Calculated properties

Compound, Symmetry, Method, Magnetic moment [μB/atom]
NiBi3, Pnma, revTPSS, 0.0
Mg3Pt, P6_3cm, r²SCAN, 0.0
Hf2RuGe2, Cmmm, r²SCAN, 0.0
BaCu2Te2, Pnma, r2SCAN+rVV10, 0.0
Mg2Ru3Al2, I4/mmm, r²SCAN, 0.0
Na4Fe5Ge7O24, P1, r2SCAN+U, 0.0
LaPd2Pb, Fm-3m, r²SCAN, 0.0
V2Al3C, P63/mmc, r2SCAN+rVV10, 0.0
InGaTeSe, P-6m2, r2SCAN+rVV10, 0.0
Ca2LaTaO6, Pc, HSE, 0.0
Ru2ZrPb, Fm-3m, r²SCAN, 0.0
Sr2Ca3V3O13, P1, r2SCAN+rVV10, 0.0
BeGaB3O7, C2/m, HSE, 0.0
CuZn14InS16, I-42m, r2SCANh, 0.0
Rb2CdO2, P2/c, r²SCAN, 0.0
TiO(SO4)·H2O, P212121, r²SCAN, 0.0